Computed values

1. ordered BaSi₁.₅Ge₀.₅ (space group Imm2): SOGGA E_form -0.46 eV per atom
2. Bi₂Pd (space group Fm3̄m), neutral missing Bi atom (v(Bi)), supercell of 24 atoms, under palladium-rich conditions: r2SCAN meta-GGA (remark: doubtful) formation enthalpy 0.78 eV
3. Cu₃Sn (space group P6₃/mmc), Ca substitutional on Sn (Ca(Sn)), 1/6 substitution: HSE12s electronic density of states near the Fermi level (within about 0.4 eV) 0.233 states/eV per atom
4. CrIr₇ (space group Fm3̄m), Au substitutional on Ir (Au(Ir)) (next to 12 Ir), 1/28 substitution: GGA-PBEsol (remark: doubtful) net magnetic moment of the simulation cell (spin only) 5.631 μ_B
5. SrCaMo2O8 (space group I-4m2), neutral O vacancy (site 2 of 2), 36-atom cell: r2SCAN meta-GGA theoretical max. energy gap near EF 2.831 eV, theoretical ε(lowest unoccupied) − ε(highest occupied) 1.309 eV
6. Rh₄CuAl₃ (space group Pmmm), Ni substitutional on Cu (Ni(Cu)), 1/4 substitution: r2SCAN meta-GGA energy of substitution 0.25 eV
7. SrFeO₆I (space group P312), (112̄0) surface, t_film = 10.4 Å: HISS (remark: not the ground state) highest spin moment of any atom 3.283 μ_B
8. Al₂NP (space group P4̄m2), neutral P self-interstitial (Pᵢ), 32 atoms per supercell, pure elements as reference: HSE06 hybrid DFT (remark: doubtful: it includes the strain energy of another functional's geometry) formation enthalpy 1.97 eV
9. AcLaS₄ (space group Cm), (010) surface, t_film = 5.2 Å: GGA-PBEsol ionization potential (IP) 5.03 eV
10. Tl5Br4I (space group C2/m), (100) surface, 13.5 Å film: mBEEF E_vac − E_CBM 2.93 eV
11. MnFeSi (space group P6̄2m): r2SCAN meta-GGA E_form -0.35 eV per atom
12. Ti₅Si (space group Cmmm), (100) surface, t_film = 7.8 Å: HSE06 hybrid DFT (remark: doubtful: it includes the strain energy of another functional's geometry) surface energy per unit area 1.85 J m-2
13. Hf₅IrNi₂ (space group Fmmm), neutral Ni on the Hf site (Ni(Hf)) (15-fold site), periodic cell with 32 atoms: r2SCAN meta-GGA electronic density of states near the Fermi level (within about 0.4 eV) 0.874 states/eV per atom
14. GaAl₃P₂As₂ (space group P4̄m2), neutral Al on the As site (Al(As)), 32 atoms per supercell, pure elements as reference: r2SCAN meta-GGA (remark: doubtful) formation enthalpy 4.00 eV
15. Co2HfSi2 (space group I4/mmm), Cu substituting for Si, 1 in 10: GGA-PBEsol energy of substitution 2.26 eV
16. In₄AlN₃P₂ (space group R3m), C substitutional on N (C(N)) (next to 4 In), 11.1% C doping: r2SCAN meta-GGA cell length a 3.660 Å, lattice constant c 46.94 Å, average nearest-neighbor distance at the 4-coordinate dopant site 2.184 Å, ΔV_atom/V_atom 0.344 %